| Compound | Symmetry | Method | Formation energy from the elements [eV per atom] |
|---|---|---|---|
| ZnAlB6 | Cmce | r²SCAN | 0.2 |